Q: What does r2SCAN give for Sn$_{5}$Ni$_{5}$Zr$_{2}$Sc$_{3}$ (071) (Imm2, no. 44) (spin-paired calculation)?
A: The surface energy γ is 1.63 J m⁻².

Task: estimate the r²SCAN+rVV10 result for Al$_{3}$SbTe$_{2}$ (10$\bar{1}$5) (P3m1, no. 156) (remark: perhaps lowered by a distortion).
Answer: surface energy γ 0.58 J m⁻²

Q: What does r²SCAN+rVV10 give for the (01-12) surface of Cs2Ag (P-3m1)?
A: The surface energy γ is 0.13 J m⁻².

Task: estimate the r2SCAN result for IrV$_{7}$ (314) (I4/mmm, no. 139).
Answer: surface energy γ 3.18 J m⁻²

Q: What does r2SCAN give for zinc antimonate (100) (P4$_{2}$/mnm, no. 136)?
A: The surface energy γ is 1.33 J m⁻².

Task: estimate the r²SCAN+rVV10 result for In$_{2}$Ag$_{2}$SiS$_{6}$ (110) (Cc, no. 9).
Answer: surface energy γ 0.48 J m⁻²

Task: estimate the r2SCAN result for V$_{2}$HfN$_{3}$ (010) (Immm, no. 71).
Answer: surface energy γ 2.20 J m⁻²

Q: What does r2SCAN give for Pd$_{6}$LiCs$_{11}$I$_{12}$Cl$_{24}$ (2$\bar{1}$1) (P1, no. 1)?
A: The surface energy γ is 0.12 J m⁻².